r2SCAN+rVV10 run on ZrCu2SeI4 in I4, no. 79 finished: net magnetic moment μ = 0.00 μB per atom
r2SCAN's bands with HSE06+D3's correction to the gap (with spin-orbit coupling) run on Ca2AsI in R-3m, no. 166, temperature: 300, doping: 19 finished: theoretical CBM − VBM energy difference with spin-orbit interaction (negative for overlap) = 1.97 eV